Simulation summary

R-3m Bi2Se3(0001) on F-43m GaAs(111)B by r2SCAN+rVV10 with HSE06 band edges => VBO (Bi2Se3 − GaAs) -1.28 eV
NaLuS2(0001) (R-3m) on a K2Se3(110) (Cmc2_1) substrate by r2SCAN+rVV10 with HSE06 band edges => VBO (NaLuS2 − K2Se3) 0.44 eV, CBO (NaLuS2 − K2Se3) 2.21 eV
CdS(100) (F-43m) on a SnO(001) (P4/nmm) substrate by r2SCAN+rVV10 with HSE06 band edges => VBO (CdS − SnO) -1.16 eV, CBO (CdS − SnO) 0.71 eV
P21/m ZrSe3(001) on P63mc ZnO(11-20) by r2SCAN+rVV10 with HSE06 band edges => VBO (ZrSe3 − ZnO) 0.72 eV, CBO (ZrSe3 − ZnO) -0.85 eV
AlSb(110) (F-43m) on a BeSe(110) (F-43m) substrate by r2SCAN+rVV10 with HSE06 band edges => VBO (AlSb − BeSe) 1.07 eV, CBO (AlSb − BeSe) -0.71 eV
F-43m ZrCoBi(110) on Fm-3m MgO(100) by r2SCAN+rVV10 with HSE06 band edges => VBO (ZrCoBi − MgO) 3.56 eV, CBO (ZrCoBi − MgO) -1.84 eV
Sr3Sn2O7(100) (Cmcm) on a BaSrTi2O6(110) (I4mm) [perovskite (100)] substrate by r2SCAN+rVV10 with HSE06 band edges => VBO (Sr3Sn2O7 − BaSrTi2O6) -0.47 eV, CBO (Sr3Sn2O7 − BaSrTi2O6) 0.35 eV
Bi2O2Se(101) (I4/mmm) on a MgSe(100) (Fm-3m) substrate by r2SCAN+rVV10 with HSE06 band edges => VBO (Bi2O2Se − MgSe) -0.16 eV
PtO2(110) (Pnnm) on an Ag2SiS3(001) (P2_1/c) substrate by r2SCAN+rVV10 with HSE06 band edges => VBO (PtO2 − Ag2SiS3) -0.49 eV, CBO (PtO2 − Ag2SiS3) -0.88 eV
F-43m ScNiSb(110) on Pnma GeS(001) by r2SCAN+rVV10 with HSE06 band edges => VBO (ScNiSb − GeS) 0.48 eV, CBO (ScNiSb − GeS) -0.85 eV
AgGaTe2(103) (I-42d) on a CuAlTe2(103) (I-42d) substrate, fit 2 by r2SCAN+rVV10 with HSE06 band edges (remark: not checked against measurements) => VBO (AgGaTe2 − CuAlTe2) 0.14 eV, CBO (AgGaTe2 − CuAlTe2) -0.91 eV
Fm-3m YN(100) on Pm-3m SrTiO3(100) by r2SCAN+rVV10 with HSE06 band edges => VBO (YN − SrTiO3) 1.57 eV, CBO (YN − SrTiO3) -0.70 eV
AgInS2(103) (I-42d) on a CuAlTe2(103) (I-42d) substrate by HSE (remark: not checked against measurements) => VBO (AgInS2 − CuAlTe2) -0.92 eV, CBO (AgInS2 − CuAlTe2) -1.57 eV
CuInSe2(110) (I-42d) on an AgInS2(110) (I-42d) substrate, fit 2 by r2SCAN+rVV10 (remark: not checked against measurements) => VBO (CuInSe2 − AgInS2) 0.76 eV, CBO (CuInSe2 − AgInS2) -0.02 eV
P4/nmm AgLaOS(001) on I-42d MgSiAs2(001) by r2SCAN+rVV10 with HSE06 band edges => VBO (AgLaOS − MgSiAs2) -0.51 eV, CBO (AgLaOS − MgSiAs2) 0.12 eV
BeTe(110) (F-43m) on a CuGaSe2(110) (I-42d) substrate, fit 3 by HSE (remark: this method missed its lab check) => VBO (BeTe − CuGaSe2) 0.05 eV, CBO (BeTe − CuGaSe2) 1.06 eV